{"compound": "diffusion of the Ni self-interstitial along the coincidence interface of NiAl(110) with bcc Ta(110)", "system": "coincidence lattice with 2:3 surface cells, θ = 0°, ε(Ta) = 0.1%, 0.1%", "method": "r²SCAN", "remark": "this method missed its lab check; an idealized interface", "defect segregation energy, E_seg, from the NiAl bulk to the boundary (negative for attraction) [eV]": -3.14}
{"compound": "cubic scandium oxide", "space_group": "Ia-3", "system": "gallium-on-scandium substitution, Wyckoff 8a site, 6-fold coordinated by O, mean neighbour distance 2.12 Å", "method": "DD-RSH-CAM", "remark": "this charge state isn't settled", "r_min(Ga–O), charge state q = -2 [Å]": 2.37, "Δr(Ga) from the lattice site, q = -2 [Å]": 0.26}
{"compound": "formation of Mo(OH)2Cl3 from MoOCl3 and H2O via gas-phase addition", "method": "transition-state theory with Eckart tunneling on PW6B95-D3(BJ)//ωB97X-D3(BJ)", "remark": "not checked against measurements; may be far slower at low pressure", "log10(k_∞/cm³ molecule⁻¹ s⁻¹) at 100 °C": -24.5, "log10(k_∞/cm³ molecule⁻¹ s⁻¹) at 200 °C": -22.4, "log10(k_∞/cm³ molecule⁻¹ s⁻¹) at 300 °C": -21.0, "log10(k_∞/cm³ molecule⁻¹ s⁻¹) at 400 °C": -19.9}
{"compound": "wz-GaN with a cation-site Y concentration of 8.33%", "system": "(0001) layer biaxially strained by 0%, one Ga44Y4N48 quasirandom cell, no configurational averaging", "method": "r2SCAN+rVV10", "remark": "not checked against measurements", "unit-cell parameter a [Å]": 3.232, "lattice parameter c [Å]": 5.211}
{"compound": "bare wurtzite ZnO(10-10)", "system": "ordered monolayer of the thiol C4H10S (R-SH → RS* + H*, R = butyl, H* on a surface anion)", "method": "rev-vdW-DF2", "remark": "not checked against measurements; a small difference, which magnifies errors", "grafting energy per additional molecule between grafting densities of 2.98 and 3.98 nm⁻² (negative = favourable) [eV]": -2.0, "grafting energy per additional molecule between grafting densities of 3.98 and 4.47 nm⁻² (negative = favourable) [eV]": -1.3}
{"compound": "tetragonal Nb5Cu4Si4", "space_group": "I4/m", "system": "r2SCAN-relaxed structure", "method": "HSE06", "G/A (ballistic) across (001) [×10¹⁵ S/m²]": 0.299, "G/A (ballistic) across (100) [×10¹⁵ S/m²]": 0.243, "G/A (ballistic) across (110) [×10¹⁵ S/m²]": 0.246, "G/A (ballistic) across (101) [×10¹⁵ S/m²]": 0.294, "G/A (ballistic) across (111) [×10¹⁵ S/m²]": 0.289}
{"compound": "IrSi(011) surface reaction SiIOC(CH3)(CHC(CH3)(O)) → SiOC(CH3)(CHC(CH3)(O)) + I (all species adsorbed, Si termination, axes b < a < c)", "method": "rev-vdW-DF2", "d(Si–I) at the transition state for the bond being cleaved [Å]": 4.83, "ν‡ (magnitude of the imaginary frequency, fixed slab) [cm^-1]": 31, "net QTAIM charge on the adsorbate in the transition state [e]": -0.62, "zero-point energy contribution to the forward activation barrier [eV]": -0.02}
{"compound": "CHCHCHCCHCHO* dissociation to CHCHCHCCHCO* + H* at the (111) surface of iridium", "method": "rev-vdW-DF2", "remark": "not checked against measurements", "ΔE_r (each adsorbed species calculated separately) [eV]": -0.49}
{"compound": "cubic gallium arsenide", "space_group": "F-43m", "system": "(111) extrinsic stacking fault", "method": "LDA on r2SCAN geometries", "remark": "not checked against measurements", "fault energy per unit area [mJ/m²]": 48.5}
{"compound": "initially bare amorphous InGaZnO4 surface at an adsorbed HF coverage of 0.9 nm⁻²", "system": "periodic surface cell, 1.16 nm² in area", "method": "r2SCAN+rVV10", "remark": "one patch of a glass that a learned potential made", "E_v of the slab's upper half relative to E_vac [eV]": -6.70, "vacuum-referenced CBM projected on the upper half of the slab [eV]": -4.78}
{"compound": "hexagonal ruthenium", "space_group": "P63/mmc", "system": "substitutional Hf solute on the Ru site at the (0001) deformation fault (I2)", "method": "r²SCAN", "net atomic charge of Hf from Bader analysis, site nearest the fault plane [e]": 1.63, "shortest interatomic distance from Hf at the site adjacent to the fault plane (closest site) [Å]": 2.74, "Bader charge of Hf far from the fault [e]": 1.61, "shortest bond length of Hf in the bulk-like region away from the fault [Å]": 2.705, "relaxation volume at a bulk-like site far from the fault plane [Å^3]": 6.3}
{"compound": "HfO2 on Si(001) with an interfacial SiO2 layer", "system": "model's 13 Si atoms bonded to four O in the amorphous SiO2 on the channel's lower face in a stack", "method": "PBEsol on HSE06 geometries", "remark": "atoms' shifts narrowly missed their lab check; one small model of the interface; the frozen core made Si's shifts 12% too large in test molecules; includes this model's interface dipole", "average Si 2p binding-energy shift in the initial-state approximation, referenced to the mean of the interior Si atoms [eV]": 1.56, "minimum initial-state ΔBE(Si 2p) vs. mean line in the Si interior [eV]": 0.75, "highest Si 2p binding energy shift in the initial-state approximation, referenced to the average inside the silicon [eV]": 2.35}
{"compound": "gas-phase reaction Si(OMe)3(acac) → Si(OMe)2(acac) + OMe", "system": "acac: acetylacetonato", "method": "PBE0-D3(BJ)", "remark": "not checked against measurements", "bond dissociation enthalpy (BDE) at 298 K [kJ mol⁻¹]": 269.6, "ΔS(298 K, 1 bar) for the reaction [J/(mol K)]": 187}
{"compound": "w-aluminum nitride", "system": "nitrogen self-interstitial adjacent to a hafnium-on-aluminum substitution, charge -2, Cs symmetry, local vibrational mode: the 3rd highest of 3, mostly of atoms other than the defect's N", "method": "RPBE at r2SCAN's lattice", "ω_harm (72-site cell, 1 k-point) [cm^-1]": 1002}
{"compound": "bcc Mo(110) / D513 Pd2Al3(11-20) junction", "system": "bottom-to-top order, 11:2 surface-cell match, maximum strain 0.6%, 8° twist between close-packed rows of successive crystals", "method": "r²SCAN", "remark": "this method missed its lab check; an idealized interface", "work of adhesion between the lower Mo and the upper Pd2Al3 [J m⁻²]": 3.26}
{"compound": "bare Si(100), with buckled dimers (p(2×2))", "system": "C atom (bonded to 3 H and N; one of 3 alike) of intact adsorbed NMe3, coverage 0.85 per nm²", "method": "HSE06 ΔSCF on r2SCAN+rVV10 geometries", "C 1s core-level binding energy (CLBE, from the surface's pre-adsorption vacuum level, aligned to one measured peak) [eV]": 291.25}